1. Rb2WCl6 in C2/m: r²SCAN+U+rVV10 mean Bader charge on rubidium atoms 0.88 e, mean Bader charge on tungsten atoms 2.13 e, mean Bader charge on chlorine atoms -0.65 e